Simulation summary

HSE predicts that TiV<sub>2</sub>Ir in No. 131 has a density of states within about 0.4 eV of the Fermi energy of 0.574 states/eV per atom.
WC predicts that Pb substituting for Mo in MoNi<sub>5</sub> in No. 216 (1/4 substitution) (remark: doubtful: it includes the strain energy of another functional's geometry) has a ΔE<sub>sub</sub> of 1.08 eV.
r²SCAN+SOC gives the (1 0 0) face of Ba<sub>3</sub>Sr<sub>2</sub>Ca in No. 65 (9.9 Å slab) a calculated band gap E<sub>g</sub> of 0.00 eV.
r²SCAN predicts that Sr2Pt3AgAl4 in P-4m2 has a unit cell dimension a of 4.452 Å and a length of lattice vector c of 10.18 Å.
vdW-DF-C09 predicts that the (001) surface of Hf2Sn in I4/mmm (9.6 Å film) has a density of states within about 0.2 eV of the Fermi energy of 1.443 states/eV per atom.
GGA-PBEsol predicts that the (0 1 0) face of Ag<sub>2</sub>HgSiS<sub>3</sub>Se in No. 8 (7.9 Å slab) has an EA of 4.48 eV.
r²SCAN gives the (1 0 0) face of Mg<sub>2</sub>AgGaS<sub>4</sub> in No. 121 (8.5 Å slab) an ionization energy of 6.48 eV.
GGA-PBEsol predicts that the (1 1 0) face of ScFeAl<sub>2</sub> in No. 123 (8.3 Å slab) has a surface energy σ of 1.74 J/m^2.
r²SCAN+D3(BJ) gives a neutral Se-site vacancy (site 3 of 4) in HfPt<sub>2</sub>S<sub>2</sub>Se<sub>4</sub> in No. 156 (36-atom supercell, referenced to the pure elements) an energy of formation of 2.16 eV.
HSE gives Nb substituting for vanadium (next to 8 Pd and 4 V) in V<sub>3</sub>Pd<sub>5</sub> in No. 65 (1/12 substitution) a density of states within about 0.4 eV of the Fermi energy of 0.703 states/eV per atom.
LAK predicts that the (11-20) surface of In2Al3P4Sb in R3m (8.2 Å film) has an EA of 3.91 eV.
GGA-PBEsol gives Ca<sub>2</sub>AuP in No. 8 (remark: doubtful: it relaxed to a cell whose proportions differ from the given one's by over 8%) a K<sub>0</sub> of 42 GPa.
WC gives the (11-20) surface of NiAs-type TiSe in P63/mmc (8.4 Å film) a work function φ of 3.79 eV.
r²SCAN predicts that ScZr<sub>3</sub>Zn<sub>8</sub> in No. 156 has a unit cell dimension a of 5.229 Å and a length of lattice vector c of 8.353 Å.
HISS+SOC gives the (1 0 0) face of bismuth oxyselenide in No. 15 (12.4 Å slab) an EA of 2.96 eV.
HSE12s predicts that the (1 0 0) face of Cu<sub>5</sub>Ge in No. 12 (15.3 Å slab) has a density of states within about 0.2 eV of the Fermi energy of 0.189 states/eV per atom.
r²SCAN gives Y substituting for Sc in Sc<sub>2</sub>MnS<sub>4</sub> in No. 141 (1/8 substitution) (remark: not the ground state) a net magnetic moment of the simulation cell (spin only) of 20 μB and a largest single-site spin moment (m<sub>max</sub>) of 4.376 μB.
mBEEF predicts that Se substituting for S (site 1 of 6) in NbWMoS<sub>6</sub> in No. 156 (1/24 substitution) (remark: doubtful: it includes the strain energy of another functional's geometry) has a ΔE<sub>sub</sub> of 0.48 eV.
GGA-PBEsol predicts that Ag substituting for Zr in rock-salt zirconium nitride (1/27 substitution) has a ΔE<sub>sub</sub> of 5.48 eV.
HISS predicts that a film with its surfaces parallel to the (100) planes of barium thioaluminate (around 8 Å in thickness, indices relative to the ordered structure's axes, outermost S exchanged for Te) has an EA of 2.94 eV.
r²SCAN predicts that Ge substituting for Li in ilmenite-type LiNbO3 in R-3 (1 in 8) has a unit cell dimension a of 5.249 Å, a length of lattice vector c of 14.42 Å, a doped-site bond distance d<sub>avg</sub>, averaged over the 6 nearest neighbours of 2.248 Å and a lattice volume change on a per-atom basis of 2.895 %.
PET-OMat-S (machine-learned potential) gives Ru<sub>2</sub>TaNbC<sub>3</sub> in No. 2 a cell volume per atom of 12.1 Å³ per atom.
r²SCAN+D3(BJ)-ATM predicts that a neutral N interstitial in Pd<sub>15</sub>CuIn<sub>4</sub> in No. 123 (40-atom supercell, referenced to the pure elements) (remark: doubtful: it includes the strain energy of another functional's geometry) has an energy of formation of 1.39 eV.
r²SCAN gives cobalt on the nickel site in Fe2PtNiN in P4/mmm, no. 123 (1 out of 6) a density of states within about 0.4 eV of the Fermi energy of 0.576 states/eV per atom, a spin polarisation of the electronic states near the Fermi level of -65.60 %, a net magnetic moment of the simulation cell (spin only) of 40.72 μB and a largest single-site spin moment (m<sub>max</sub>) of 2.890 μB.
EAM (force field) gives the (1 1 0) face of CoNiCu in No. 99 (6.9 Å slab) a surface energy σ of 1.82 J/m^2.
HSE gives a film with its surfaces parallel to the (110) planes of Zr<sub>3</sub>RhN (around 9 Å in thickness, indices relative to the ordered structure's axes, outermost Zr exchanged for Sn) a calculated band gap E<sub>g</sub> of 0.00 eV.
HISS gives the (1 0 0) face of ScPd<sub>7</sub>Ga<sub>2</sub> in No. 139 (4.0 Å slab) a calculated band gap E<sub>g</sub> of 0.00 eV.
rVV10 predicts that ZrPt<sub>2</sub>Se<sub>4</sub>Te<sub>2</sub> in No. 8 has a density of states within about 0.2 eV of the Fermi energy of 0.250 states/eV per atom.
mTASK gives MoIr<sub>2</sub>Al<sub>8</sub> in No. 71 a density of states within about 0.4 eV of the Fermi energy of 0.206 states/eV per atom.
MACE-MPA-0 (machine-learned potential) predicts that the (1 0 0) face of CaAu<sub>2</sub>GaAl in No. 129 (8.6 Å slab) has a surface energy σ of 0.79 J/m^2.
HSE gives Co substituting for Rh in RhZn2Ga in P4/mmm (1 in 8) a density of states within about 0.4 eV of the Fermi energy of 0.323 states/eV per atom.
PET-OMat-S (machine-learned potential) gives the (0001) face of Pd<sub>3</sub>Se<sub>2</sub> in No. 155 (5.2 Å slab) a surface energy σ of 0.85 J/m^2.